First-principles data

compound & system & theory & remark & result \\
\hline
Ge–N bond cleavage in GeF$_{3}$-NH$_{2}$ (a cluster model of an oxidized germanium nitride surface) by HCl in aqueous solution & microsolvated by 3 additional H2O, c(preassociated etchant) = 1 mol/L, associative path & ωB97M-V/C-PCM//B3LYP-D4 & this method missed its lab check; in ωB97M-V/SMD it lies below a neighboring minimum, so is no barrier from that side & Gibbs energy of the second transition state relative to the separated reactants (H transfer, 25 °C) -23.1 kJ/mol \\
FE Hf$_{0.5}$Zr$_{0.5}$O$_{2}$(111) (Pca2_1) between (111)-oriented iridium plates with no voltage across them & 6 cation planes thick, ordered alloy, fcc Ir strained to fit the film, abrupt single-domain model, polarization counted from cubic fluorite, with 1/2 O removed and 1/2 N added for each outermost cation at its top interface, polarized toward the top interface & LDA on r2SCAN+rVV10 geometries & not checked against measurements; includes any change in the interface's reconstruction & energy change from the stoichiometric interface (relative to O2 and N2 at 0 K, uncorrected) 2.51 eV per O replaced \\
gaseous Fe(dmbd)(CO)3⁻ & doublet, rearranged, anion of: tricarbonyl(2,3-dimethylbutadiene)iron & ωB97X-D3(BJ) & - & shortest Fe-C distance 1.774 Å \\
amorphous In-Ga oxide (In:Ga = 1:5) & 11 O atoms (those within 4 Å of the defect) at an O vacancy holding one H (charge +1; as H on metal; the missing O was bonded to 1 In and 2 Ga; nearest metals Ga at 1.8 Å, In at 2.3 Å, Ga at 3.0 Å, Ga at 3.6 Å and Ga at 3.7 Å) & r²SCAN & not checked against measurements; a learned potential made the glass; includes a lasting rearrangement of the glass; without the cell's charged background, about 0.2 eV higher per unit of positive charge & mean initial-state O 1s binding-energy shift (relative to the same atoms without the defect) -0.07 eV \\